1. Pt5HgBa12O18 (space group P-1, no. 2): HSE06 volume 18 Å3/atom